Formula, Space group, Case, Functional, Remark, net μ_spin per cell [μB], Largest local spin magnetic moment μ_spin [μB]
beta-GaSe, P63/mmc, "C substituting for Ga, 1 in 16", optB88-vdW, "doubtful: the moment doesn't fit the electron count, so bands are partly filled on this k-mesh", 0.556, 0.137